DFT results

At the GGA-PBE level, Al2B3N3P2 (Cm, No. 8) (at 20 gigapascals) (remark: doubtful) shows a direction-averaged hole mass mh (harmonic mean) of 0.439 m_e.

At the GLLB-SC level, orthorhombic barium lead oxide (remark: doubtful: the differences between the cells may be largely numerical noise or rounding) shows a direction-averaged hole mass mh (harmonic mean) of 0.710 m_e.

According to GGA-PBE, Ca2SbTaO6 (I4/m, No. 87) has a volume per atom of 14.0 Å3/atom.

According to DFT-LDA, PdSb2S6 (C2/m, No. 12) has a formation energy from the elements of -0.30 eV/atom.